formula	symmetry	system	theory	elastic constant C33 [GPa]	elastic constant C44 [GPa]	Poisson's ratio (Hill average)	longitudinal speed of sound in a polycrystal [km/s]	transverse speed of sound in a polycrystal [km/s]	elastic Debye temperature [K]
ordered Si0.5Ge0.5	R-3m	using the SiSn cell parameters	DFT-LDA	77.69	39.70	-0.051	4.985	3.610	393.2